{"formula": "Ca2Mg3", "sg": "P4/mmm", "xc": "r²SCAN", "absorption cross section per unit volume of a small sphere in water from 400 to 700 nm [μm²/μm³]": 30, "absorption cross section per unit volume of a small sphere in water from 700 to 1350 nm [μm²/μm³]": 4.1}
{"formula": "CrFe2GaC", "sg": "P4/mmm", "xc": "r²SCAN", "absorption cross section per unit volume of a small sphere in water from 400 to 700 nm [μm²/μm³]": 13, "absorption cross section per unit volume of a small sphere in water from 700 to 1350 nm [μm²/μm³]": 5.0}
{"formula": "Y6Ni2Pd", "sg": "Immm", "xc": "r²SCAN", "absorption cross section per unit volume of a small sphere in water from 400 to 700 nm [μm²/μm³]": 19, "absorption cross section per unit volume of a small sphere in water from 700 to 1350 nm [μm²/μm³]": 5.3}
{"formula": "LaNi2BiAs", "sg": "P4/nmm", "xc": "r²SCAN", "absorption cross section per unit volume of a small sphere in water from 400 to 700 nm [μm²/μm³]": 17, "absorption cross section per unit volume of a small sphere in water from 700 to 1350 nm [μm²/μm³]": 7.1}
{"formula": "ScMnGa", "sg": "Imma", "xc": "r²SCAN", "absorption cross section per unit volume of a small sphere in water from 400 to 700 nm [μm²/μm³]": 19, "absorption cross section per unit volume of a small sphere in water from 700 to 1350 nm [μm²/μm³]": 6.0}
{"formula": "HfZrMnCo", "sg": "F-43m", "xc": "r²SCAN", "absorption cross section per unit volume of a small sphere in water from 400 to 700 nm [μm²/μm³]": 11, "absorption cross section per unit volume of a small sphere in water from 700 to 1350 nm [μm²/μm³]": 4.3}
{"formula": "Ti2Nb5Mo4", "sg": "C2/m", "xc": "r²SCAN", "absorption cross section per unit volume of a small sphere in water from 400 to 700 nm [μm²/μm³]": 12, "absorption cross section per unit volume of a small sphere in water from 700 to 1350 nm [μm²/μm³]": 3.8}
{"formula": "NdAg2Ge2", "sg": "I4/mmm", "xc": "r²SCAN", "absorption cross section per unit volume of a small sphere in water from 400 to 700 nm [μm²/μm³]": 17, "absorption cross section per unit volume of a small sphere in water from 700 to 1350 nm [μm²/μm³]": 6.3}
{"formula": "TlAg2TeBr8", "sg": "P2/m", "xc": "r2SCAN+rVV10", "absorption cross section per unit volume of a small sphere in water from 400 to 700 nm [μm²/μm³]": 13, "absorption cross section per unit volume of a small sphere in water from 700 to 1350 nm [μm²/μm³]": 4.9}
{"formula": "Y6Zn23P", "sg": "Fm-3m", "xc": "r²SCAN", "absorption cross section per unit volume of a small sphere in water from 400 to 700 nm [μm²/μm³]": 13, "absorption cross section per unit volume of a small sphere in water from 700 to 1350 nm [μm²/μm³]": 4.3}
{"formula": "half-Heusler MnPtSb", "xc": "r²SCAN", "absorption cross section per unit volume of a small sphere in water from 400 to 700 nm [μm²/μm³]": 11, "absorption cross section per unit volume of a small sphere in water from 700 to 1350 nm [μm²/μm³]": 16}
{"formula": "Zr4Ti3", "sg": "P63/m", "xc": "r²SCAN", "absorption cross section per unit volume of a small sphere in water from 400 to 700 nm [μm²/μm³]": 12, "absorption cross section per unit volume of a small sphere in water from 700 to 1350 nm [μm²/μm³]": 3.8}
{"formula": "Y4AgTeSe2", "sg": "P2/m", "xc": "r2SCAN+rVV10", "absorption cross section per unit volume of a small sphere in water from 400 to 700 nm [μm²/μm³]": 29, "absorption cross section per unit volume of a small sphere in water from 700 to 1350 nm [μm²/μm³]": 9.1}
{"formula": "SrYSi3", "sg": "Cmcm", "xc": "r²SCAN", "absorption cross section per unit volume of a small sphere in water from 400 to 700 nm [μm²/μm³]": 19, "absorption cross section per unit volume of a small sphere in water from 700 to 1350 nm [μm²/μm³]": 5.3}
{"formula": "YZnAl3", "sg": "I4mm", "xc": "r²SCAN", "absorption cross section per unit volume of a small sphere in water from 400 to 700 nm [μm²/μm³]": 10, "absorption cross section per unit volume of a small sphere in water from 700 to 1350 nm [μm²/μm³]": 4.3}
{"formula": "Ta3Mo8", "sg": "C2/m", "xc": "r²SCAN", "absorption cross section per unit volume of a small sphere in water from 400 to 700 nm [μm²/μm³]": 10, "absorption cross section per unit volume of a small sphere in water from 700 to 1350 nm [μm²/μm³]": 3.8}
{"formula": "L12 yttrium trialuminide", "sg": "Pm-3m", "xc": "r²SCAN", "absorption cross section per unit volume of a small sphere in water from 400 to 700 nm [μm²/μm³]": 8.6, "absorption cross section per unit volume of a small sphere in water from 700 to 1350 nm [μm²/μm³]": 5.2}
{"formula": "La2Ni5Ir5", "sg": "Pmmm", "xc": "r²SCAN", "absorption cross section per unit volume of a small sphere in water from 400 to 700 nm [μm²/μm³]": 13, "absorption cross section per unit volume of a small sphere in water from 700 to 1350 nm [μm²/μm³]": 3.4}
{"formula": "La2NiPdN", "sg": "P4/mmm", "xc": "r²SCAN", "absorption cross section per unit volume of a small sphere in water from 400 to 700 nm [μm²/μm³]": 20, "absorption cross section per unit volume of a small sphere in water from 700 to 1350 nm [μm²/μm³]": 7.2}
{"formula": "Mg7Bi5", "sg": "C2/m", "xc": "r2SCAN+rVV10", "absorption cross section per unit volume of a small sphere in water from 400 to 700 nm [μm²/μm³]": 7.3, "absorption cross section per unit volume of a small sphere in water from 700 to 1350 nm [μm²/μm³]": 5.9}
{"formula": "La3MgO", "sg": "Pm-3m", "xc": "r2SCAN+rVV10", "absorption cross section per unit volume of a small sphere in water from 400 to 700 nm [μm²/μm³]": 26, "absorption cross section per unit volume of a small sphere in water from 700 to 1350 nm [μm²/μm³]": 5.8}
{"formula": "Y2RhAgGa4", "sg": "Amm2", "xc": "r²SCAN", "absorption cross section per unit volume of a small sphere in water from 400 to 700 nm [μm²/μm³]": 16, "absorption cross section per unit volume of a small sphere in water from 700 to 1350 nm [μm²/μm³]": 5.6}
{"formula": "MgRu3Si2", "sg": "P4/mmm", "xc": "r²SCAN", "absorption cross section per unit volume of a small sphere in water from 400 to 700 nm [μm²/μm³]": 15, "absorption cross section per unit volume of a small sphere in water from 700 to 1350 nm [μm²/μm³]": 10}
{"formula": "YBiTe", "sg": "I4/mmm", "xc": "r2SCAN+rVV10", "absorption cross section per unit volume of a small sphere in water from 400 to 700 nm [μm²/μm³]": 15, "absorption cross section per unit volume of a small sphere in water from 700 to 1350 nm [μm²/μm³]": 9.3}
{"formula": "LaZn3", "sg": "R-3m", "xc": "r²SCAN", "absorption cross section per unit volume of a small sphere in water from 400 to 700 nm [μm²/μm³]": 15, "absorption cross section per unit volume of a small sphere in water from 700 to 1350 nm [μm²/μm³]": 4.1}
{"formula": "ordered Hf0.25Zr0.75As", "sg": "P3m1", "xc": "r²SCAN", "absorption cross section per unit volume of a small sphere in water from 400 to 700 nm [μm²/μm³]": 17, "absorption cross section per unit volume of a small sphere in water from 700 to 1350 nm [μm²/μm³]": 5.6}
{"formula": "HfTiCSe", "sg": "P-3m1", "xc": "r²SCAN", "absorption cross section per unit volume of a small sphere in water from 400 to 700 nm [μm²/μm³]": 19, "absorption cross section per unit volume of a small sphere in water from 700 to 1350 nm [μm²/μm³]": 5.8}
{"formula": "CaGa4Al2", "sg": "Cmcm", "xc": "r²SCAN", "absorption cross section per unit volume of a small sphere in water from 400 to 700 nm [μm²/μm³]": 9.3, "absorption cross section per unit volume of a small sphere in water from 700 to 1350 nm [μm²/μm³]": 3.5}
{"formula": "Pd8Si2As", "sg": "C2/m", "xc": "r²SCAN", "absorption cross section per unit volume of a small sphere in water from 400 to 700 nm [μm²/μm³]": 18, "absorption cross section per unit volume of a small sphere in water from 700 to 1350 nm [μm²/μm³]": 6.3}
{"formula": "Y5Bi4Te", "sg": "I4/m", "xc": "r2SCAN+rVV10", "absorption cross section per unit volume of a small sphere in water from 400 to 700 nm [μm²/μm³]": 11, "absorption cross section per unit volume of a small sphere in water from 700 to 1350 nm [μm²/μm³]": 3.9}
{"formula": "LaRh6Ga12", "sg": "R-3m", "xc": "r²SCAN", "absorption cross section per unit volume of a small sphere in water from 400 to 700 nm [μm²/μm³]": 14, "absorption cross section per unit volume of a small sphere in water from 700 to 1350 nm [μm²/μm³]": 5.6}
{"formula": "La2Zn2Ge", "sg": "C2/m", "xc": "r²SCAN", "absorption cross section per unit volume of a small sphere in water from 400 to 700 nm [μm²/μm³]": 14, "absorption cross section per unit volume of a small sphere in water from 700 to 1350 nm [μm²/μm³]": 4.2}